First-principles data

At the r2SCAN level, InGaTe in P3m1 (-2% uniaxial strain along [0001]) (remark: without LO-TO splitting) shows a highest Γ-point phonon frequency of 132 cm-1.
According to r2SCAN, gamma-triphosphorus pentanitride (remark: without LO-TO splitting) has a highest Γ-point phonon frequency of 1202 cm-1.
According to HSE06, ordered LiTlS<sub>0.5</sub>Te<sub>1.5</sub> in C2, No. 5 (biaxially strained by +1% in the (001) plane) (remark: without LO-TO splitting) has a highest Γ-point phonon frequency of 356 cm-1.
According to PBEsol, ordered AgIn<sub>0.5</sub>Ga<sub>0.5</sub>O<sub>2</sub> in P-6m2, No. 187 (remark: without LO-TO splitting) has a highest Γ-point phonon frequency of 658 cm-1.